Calculated properties

r2SCAN run on Ti6SnSb2 in P-62m, (10-10) surface, 12.4 Å film finished: work function = 3.8 eV
r2SCAN run on YAg2Al2 in P4/nmm, tetragonal, (110) surface, slab thickness = 4.2 Å finished: work function = 4.1 eV
HSE06 run on Cu7Zn2, (10-10) surface slab, around 12 Å in thickness (remark: doubtful) finished: work function = 4.5 eV
SG4 run on AgCu3 in P4/nmm, tetragonal, (100) surface, slab thickness = 8.2 Å finished: work function = 4.3 eV